Computed values

CuAu-ordered GaAlAs2 in P-4m2, substitutional Se impurity at the As site, ordered phase of the alloy by r2SCAN -> Bader charge of the Se atom (defect charge +1) -1.23 e
zinc-blende GeSi, substitutional Se impurity at the Ge site by r2SCAN -> Bader charge of the Se atom (defect charge +2) -0.94 e, Bader charge of the Se atom (defect charge +1) -0.84 e, Bader charge of the Se atom (defect charge 0) -0.78 e